Calculated properties

Bi3AsS6 in Cmc21 was studied in r2SCAN and r2SCAN+rVV10, where its n (E ∥ a) equals 3.319, its n_b equals 3.315 and its refractive index n_c (E ∥ c) equals 3.514.

Within DFT (r2SCAN), Na2Ga2GeS6 in Fdd2 is found to have a n (E ∥ a) of 2.089, a n_b of 2.116 and a refractive index n_c (E ∥ c) of 1.994.

Within DFT (r2SCAN), ordered CdGeAs0.5P1.5 in C2 is found to have a refractive index with the optical electric field at polar angle 37° from the z-axis and azimuthal angle 180° from the x-axis of 3.382, a n_b of 3.384 and a refractive index with the optical electric field at polar angle 53° from the z-axis and azimuthal angle 0° from the x-axis of 3.426.

Ag2InBSe4 in I-4 was studied in DFT (r2SCAN), where its refractive index n_⊥ for polarisation normal to c equals 2.869 and its refractive index n_c (E ∥ c) equals 2.848.